DFT results

CsIO3 (R3m), neutral I interstitial, 35-atom cell, from the pure elements by DFT-r2SCAN => formation energy 3.2 eV
H-phase Ti2AlN, neutral oxygen at an interstitial site (O_i), supercell size: 32 atoms, reference: pure elements by DFT-PBE (remark: doubtful: it includes the strain energy of another functional's geometry) => formation energy -2.8 eV
ZrW2 (Fd-3m), neutral Zr vacancy, 24-atom cell, W-rich by PET-OMat-S (machine-learned potential) => formation energy 4.9 eV
K2PdC2 (P-3m1), neutral C interstitial, 30-atom cell, from the pure elements by DFT-PBE (remark: doubtful: it includes the strain energy of another functional's geometry) => formation energy 3.2 eV
Au5CuSn6 (P-3m1), neutral missing tin atom (v_Sn) (site 1 of 3), supercell size: 36 atoms, reference: pure elements by MACE-MPA-0 (machine-learned potential) => formation energy 1.0 eV
silver(III) oxide (Fdd2), neutral missing oxygen atom (v_O) (2-fold site), supercell size: 30 atoms, chemical potential limit: O-rich by DFT-PBEsol => formation energy 0.6 eV
TaW2N3 (P-6m2), neutral missing tantalum atom (v_Ta), supercell size: 24 atoms, reference: pure elements by DFT-PBE => formation energy 0.0 eV
ordered Hg0.75Zn0.25Se0.5Te0.5 (P1), neutral tellurium-on-zinc antisite (Te_Zn), supercell size: 32 atoms, reference: pure elements by PET-OMat-S (machine-learned potential) => formation energy 1.8 eV
ordered In0.6Al0.4P0.6As0.4 (Cm), neutral missing arsenic atom (v_As) (next to 4 Al), supercell size: 30 atoms, reference: pure elements by SevenNet-0+D3(BJ) (machine-learned potential) => formation energy 3.6 eV
SnBiSbTe4 (R3m), neutral tellurium-on-bismuth antisite (Te_Bi), supercell size: 28 atoms, reference: pure elements by PET-MAD-S 1.6 (machine-learned potential) (remark: doubtful: it includes the strain energy of another functional's geometry) => formation energy 1.3 eV
Ba2AlSbO6 (P4/mmm), neutral O vacancy (next to 2 Sb), 30-atom cell, from the pure elements by SevenNet-0+D3(BJ) (machine-learned potential) => formation energy 3.9 eV
LaRu4P12 (Im-3), neutral Ru-on-P antisite, 34-atom cell, from the pure elements by DFT-r2SCAN => formation energy 3.1 eV
nevskite (bismuth monoselenide) (P-3m1), neutral bismuth-on-selenium antisite (Bi_Se) (site 3 of 3), supercell size: 36 atoms, chemical potential limit: Bi-rich by DFT (LDA) (remark: doubtful: it includes the strain energy of another functional's geometry) => formation energy 0.1 eV
cuprite (cuprous oxide), neutral hydrogen at an interstitial site (H_i), supercell size: 24 atoms, chemical potential limit: O-rich by DFT-PBEsol => formation energy 1.1 eV
InGa2AlO6 (Cm), neutral O vacancy (next to 2 Ga and 1 In), 30-atom cell, from the pure elements by DFT-PBEsol => formation energy 3.0 eV
ordered W0.5Mo0.5 (P4/mmm), neutral molybdenum-on-tungsten antisite (Mo_W), biaxially strained by +0.75% in the (001) plane, supercell of 32 atoms, tungsten-rich by DFT-PBE => formation energy 0.1 eV